Simulation summary

HSE06 run on P-4m2 Si3Ge(112) [diamond structure (110)] on I-42d ZnSiAs2(110) (remark: not checked against measurements) finished: barrier height for holes going from Si3Ge to ZnSiAs2 = 0.32 eV, barrier height for electrons going from ZnSiAs2 to Si3Ge = -0.53 eV
HSE06 + spin-orbit coupling run on GaAs0.625P0.375/In0.3125Ga0.6875P on GaAs0.625P0.375(001) finished: barrier height for electrons going from GaAs0.625P0.375 to In0.3125Ga0.6875P = 0.026 eV, barrier height for holes going from GaAs0.625P0.375 to In0.3125Ga0.6875P = 0.304 eV, calculated bandgap of GaAs0.625P0.375 = 1.817 eV, calculated bandgap of In0.3125Ga0.6875P = 2.146 eV